formula  system  functional  remark  minimum approach distance at an energy of 1 eV [Å]  minimum approach distance at an energy of 3 eV [Å]  minimum approach distance at an energy of 10 eV [Å]  minimum approach distance at an energy of 30 eV [Å]  minimum approach distance at an energy of 300 eV [Å]
vanadium–barium neutral-atom pair in isolation  lowest-lying state found, central collision (b = 0), energy in the centre-of-mass frame  scalar-relativistic MP2  not checked against measurements; less sure, as one determinant describes the pair poorly  2.119  1.887  1.659  1.409  0.868